| compound | symmetry | functional | bulk resistivity at room temperature [micro-ohm cm] |
|---|---|---|---|
| AlNbC2 | R-3m, #166 | GGA-PBEsol | 22.6 |